HISS gives an O vacancy with 2 added F near the a-SiO<sub>2</sub>/a-InGaZnO<sub>4</sub> interface (model 2) (within non-crystalline InGaZnO<sub>4</sub>, 1.2 Å from interface no. 1) (remark: one site in one model; shallow levels aren't counted) an equilibrium charge state over the entire bandgap of amorphous InGaZnO<sub>4</sub> of 0.00 e.
DFT (r2SCAN) gives the Ir/F/Ir sandwich with fcc (111) leads and an F coverage of 12.1 atoms/nm² (layers listed bottom-up, with close-packed rows aligned and the two leads in twin orientation) (remark: an idealized interface) an average Bader charge of F atoms in the interlayer of -0.63 e and a minimum F-Ir distance of 2.07 Å.
RPBE on rescaled r2SCAN geometries gives a free-standing 0.78 nm thick (111) film of RuAl (Pm-3m) (9 atomic planes, Al termination on each side, ordered N adsorption on the top surface at 6.5 atoms nm⁻², [10-1] transport at 300 K) (remark: not checked against measurements) a G<sub>ball</sub>/W of 4.56 G₀/nm, a ballistic Landauer conductance per cross-sectional area G/A of 0.451 ×10¹⁵ S/m², a per-area ballistic conductance ratio (G/A)/(G/A)_bulk of 0.340, a conductivity ratio σ/σ<sub>bulk</sub> assuming equal, constant relaxation times of 0.160 and a ballistic conductance relative to the clean film along the same crystal direction of 0.892.
rev-vdW-DF2 gives MoI<sub>2</sub>(ad) → MoI(ad) + I(ad) on β-Mo<sub>2</sub>N(001) (Mo/N-terminated) (remark: this method missed its lab check; the program warned about an electronic state) an activation barrier relative to the adsorbed reactant of 0.07 eV.
HSE06 (relaxed in HSE06) predicts that O interstitial defect in amorphous InGaZnO<sub>4</sub> (peroxo site, q = 0 geometry: d(O–Ga) = 1.91 Å, d(O–In) = 2.63 Å, d(O′–In) = 2.17 and 2.24 Å) (remark: a learned potential made the glass; not checked against measurements, and a related check on crystals missed; one site in one model; includes a lasting rearrangement of the glass; a lower form of another sort isn't counted) has a (0/-) defect level below the bottom of the conduction band of 0.46 eV, a (-/2-) defect level below the bottom of the conduction band of 1.64 eV, a (0/-) defect level above the top of the valence band of 1.98 eV and a (-/2-) defect level above the top of the valence band of 0.80 eV.
ωB97M-V/SMD//B3LYP-D4 predicts that the fourth transition state in the aqueous cleavage of the Si-N bond of SiF3-NHSiH3 (a cluster model of silicon nitride) by H3PO4 (3 further explicit waters, etchant at 1 mol/L, associative path; at this point: Si-N breaks and 3 H transfers) has an IAO charge on the central Si atom of 2.02 e and an intrinsic atomic orbital (IAO) charge of the departing nitrogen of -1.03 e.
ωB97M-V/SMD//B3LYP-D4 gives the aqueous-phase Ge–Ge cleavage reaction of GeHF<sub>2</sub>-GeH<sub>3</sub> (a cluster model for Ge) with F⁻ (explicit solvation by 3 further H2O, 1 mol dm⁻³ etchant, by an associative mechanism) (remark: this method missed its lab check; B3LYP-D4 and ωB97M-V disagree, so the saddle may be misplaced; ωB97M-V's barriers for Ge and SiGe are far above those from measured etch rates) a Gibbs free energy barrier at 25 °C (largest rise from the reactants or any preceding minimum) of 125.5 kJ mol⁻¹, a log₁₀(k<sub>TST</sub>/s⁻¹) per bond (25 °C, [etchant] = 1 M) of -9.2 and a log_10 of the per-bond second-order Eyring rate constant (M⁻¹ s⁻¹) at 25 °C in the dilute limit of -9.2.
HSE06 ΔSCF on r2SCAN geometries predicts that a Ga atom (neighbours O at 1.85, 1.95, 2.05 and 2.07 Å; H at 1.55 Å; nearest metal Ga at 3.06 Å; 1.55 Å from the defect) at interstitial H (charge -1; as H on metal; nearest metals Ga at 1.5 Å, Zn at 2.6 Å, Ga at 3.0 Å, Ga at 3.0 Å and Ga at 3.1 Å) in amorphous In-Ga-Zn oxide (In:Ga:Zn = 1:3:2) (remark: not checked against measurements; a learned potential made the glass; usually not the lowest form at this charge; without the cell's charged background, about 0.2 eV higher per unit of positive charge) has a ΔE<sub>B</sub>(Ga 2p) with respect to the pristine-film Ga average of -0.39 eV.
DFT (r2SCAN) gives an O atom (bonded to 4 In; 3.69 Å from the defect) at an O vacancy (charge 0; the missing O was bonded to 3 In; nearest metals In at 1.5 Å, In at 1.8 Å, In at 3.0 Å, In at 3.6 Å and In at 3.7 Å) in amorphous In2O3 (remark: not checked against measurements; a learned potential made the glass; with the core hole its sign may differ) an initial-state contribution to the O 1s binding energy shift from the average over O atoms in the defect-free film of -0.10 eV and an initial-state oxygen 1s core-electron binding energy minus that of the same atom without the defect of -0.05 eV.
transition-state theory on r2SCAN+rVV10 gives the reaction [C5H7O2]* + Mo(NMe2)4 → NMe2* + [C5H7O2]Mo(NMe2)3 (Mo(NMe2)4 = tetrakis(dimethylamido)molybdenum) at a full inhibitor layer of acetylacetone (enol) (bound by Hacac + NH2* → C5H7O2* + NH3; 3.4 per nm²), less one molecule per cell, on a-Si<sub>3</sub>N<sub>4</sub> slab terminated by NH<sub>2</sub> (4.3 nm⁻²) and NH (4.3 nm⁻²) (surface cell area 1.16 nm², p = 10 Pa) (remark: not checked against measurements; from a constrained structure, not a true saddle; its edge-sharing tetrahedra may be unusually reactive; one patch of a glass that a learned potential made; the slab has a lower form; with estimated vibrations) a log10 of the frequency factor for reaction of the adsorbed molecule in s⁻¹ at 250 °C of 13.1 and a base-10 logarithm of the unimolecular rate constant from the adsorbed state in s⁻¹ at 250 °C of -26.8.
PBEsol ΔSCF on r2SCAN+rVV10 geometries gives a surface F atom (bonded to Si of the adsorbate; 0.3 Å above the adsorbate-free surface's top heavy atom) beside reacted SiHCl3 (split into Cl2FHSi (with F from the slab, with no bond to the surface) and Cl (on Si)) on dimerized Si(100) (2×1) with a monolayer of F, one on each dimer atom (coverage 0.85 × 10¹⁴ cm⁻²) (remark: its lab check passed, but had no case like this; other products may be lower) a binding energy E<sub>b</sub> of the fluorine 1s level with respect to the vacuum level of the surface without adsorbates (calibrated to one measured line) of 692.15 eV.
optB88-vdW//rev-vdW-DF2 predicts that Al(CH<sub>3</sub>)<sub>3</sub> on F-precovered Mo(110) (7.1 F/nm²) (simulation cell of 1.12 nm² in the surface plane) (remark: the same calculation in rev-vdW-DF2 missed its lab check on clean surfaces; the layer rearranges into a higher form than its reference, and a lower one may exist) has a ΔE<sub>ads</sub> (negative for stable adsorption) of -1.35 eV.
LAK on r2SCAN geometries gives an O atom (bonded to 1 In and 3 Ga; 3.48 Å from the defect) at interstitial H (charge -1; as a hydroxyl; nearest metals Ga at 2.5 Å, In at 2.6 Å, Ga at 2.7 Å, Ga at 3.0 Å and Ga at 3.1 Å) in amorphous In-Ga-O with In:Ga = 1:5 (remark: such values missed their lab check; a learned potential made the glass; metals trap two of the electrons, and in HSE06 such forms are almost never as stable as charge +1) a C_Q (e²qQ/h) of ¹⁷O of -2.59 MHz.
rev-vdW-DF2 predicts that cyclo[C(C(CH<sub>3</sub>)<sub>2</sub>)CHCHC(CH<sub>2</sub>)CHCH] adsorbate on the (0001) surface of ruthenium has a smallest bond length between C of the adsorbate and Ru of the surface of 2.10 Å and a longest carbon-carbon bond length in the adsorbate of 1.52 Å.
LAK + Landauer transport gives Ag at the Σ7 (111) twist grain boundary in fcc Cu (replacing Cu, 0.86 solute atoms per nm²) (remark: the same calculation in r2SCAN missed its lab check on pure metals' clean boundaries; the solute changed the boundary's structure; may not be converged) a ΔRA relative to the clean boundary of 0.002 fΩ m², a RA of 0.106 fΩ m², a R̄ of 10.6 % and a Landauer G/A of 0.9975 ×10¹⁵ S/m².
r2SCAN + Boltzmann transport with a constant relaxation time gives fcc NiH (r2SCAN-optimized geometry) (remark: this method missed its lab check on Hall coefficients for a constant mean free path) a weak-field ordinary Hall coefficient at 295 K of -0.827 ×10⁻¹⁰ m³/C.
unimolecular rate theory on r2SCAN-D4//PBE0-D3(BJ) gives gaseous Ir(MeCp)(chd) (10 Pa in 100 Pa of N2, chd: 1,3-cyclohexadiene) (remark: the same calculation in ωB97M-V missed its lab check on main-group rates; faster routes may be missing) a log k upper limit (base 10, k in s⁻¹) for total one-step unimolecular decomposition at 100 °C of -30.2, a log k upper limit (base 10, k in s⁻¹) for total one-step unimolecular decomposition at 200 °C of -19.7, a log k upper limit (base 10, k in s⁻¹) for total one-step unimolecular decomposition at 300 °C of -12.8, a log k upper limit (base 10, k in s⁻¹) for total one-step unimolecular decomposition at 400 °C of -7.9 and a temperature where the upper bound to the summed rate of one-step unimolecular decomposition pathways equals 0.01 s⁻¹ of 585 °C.
DFT (r2SCAN) gives an O atom (of a hydroxyl; neighbours Zn at 2.04 Å (which has 4 O), In at 2.20 Å (6 O), Zn at 2.25 Å (4 O); H at 0.965 Å; 0.97 Å from the defect) at interstitial H (charge +1; as a hydroxyl; nearest metals Zn at 2.6 Å, In at 2.7 Å, Zn at 2.8 Å, In at 2.9 Å and In at 3.2 Å) in amorphous In-Zn-O with In:Zn = 5:1 (remark: not checked against measurements; a learned potential made the glass; without the cell's charged background, about 0.2 eV higher per unit of positive charge; with the core hole its sign may differ) an initial-state contribution to the O 1s binding energy shift from the average over O atoms in the defect-free film of 1.35 eV and an initial-state oxygen 1s core-electron binding energy minus that of the same atom without the defect of 1.79 eV.
PBE0-D3(BJ)//ωB97X-D3(BJ) predicts that the appearance of Br⁺ from gaseous MoBr(CO) under electron impact (co-products: Mo(CO) + 2 e⁻) (remark: not checked against measurements) has an E<sub>th</sub> (thermochemical, 0 K) of 15.92 eV.
ωB97M-V//ωB97X-D3(BJ) predicts that the gas-phase ion-pair formation e⁻ + YCl3(SMe2) → YCl2(SMe2)⁺ + Cl⁻ + e⁻ (remark: not checked against measurements) has an E<sub>th</sub> (thermochemical, 0 K) of 7.56 eV.
DFT (r2SCAN) gives an As dangling bond (backed by two Ga and one As) near the interface of Al2O3 on As-terminated GaAs(001) (1.2 Å into the GaAs from interface 1, the upper As-terminated (001) face of GaAs against Al2O3, total charge 0, reaction: As• + H2 → As-H + H) (remark: one path at one site in one model; the released atom ends up bonded, not free; not checked against measurements) an E<sub>FS</sub> − E<sub>IS</sub> of 0.23 eV.
PBE0-D3(BJ)//ωB97X-D3(BJ) gives gaseous CoF2(OH)⁺ (sextet, cation of: difluoro(hydroxo)cobalt) (remark: the quartet is spin-contaminated, so the true gap may differ much; a ground state's spin is unsure) a change in electronic energy from sextet to quartet of 0.14 eV.
B2GP-PLYP-D3(BJ)//ωB97X-D3(BJ) gives the gas-phase dissociative ionization e⁻ + RhCp(CO)(CNMe) → Rh(CO)(CNMe)⁺ + Cp + 2 e⁻ (CNMe: methyl isocyanide) (remark: not checked against measurements; a ground state's spin is unsure) an E<sub>th</sub> (thermochemical, 0 K) of 10.83 eV.
r2SCAN+rVV10 predicts that a regular Si-Si bond near the interface of Si4O5N2 on Si(001) (1.0 Å into the Si from interface 1, total charge 0, reaction: Si-Si + H2O → Si-OH + H-Si) (remark: one path at one site in one model; not checked against measurements) has an initial-state energy, E<sub>IS</sub>, with the lone neutral site and H<sub>2</sub>O in the gas phase as the energy zero of -0.63 eV, an energy at the top of the minimum-energy path relative to the unreacted neutral site and isolated H<sub>2</sub>O of 1.43 eV and an E<sub>FS</sub> relative to neutral site + H<sub>2</sub>O(g) of -0.39 eV.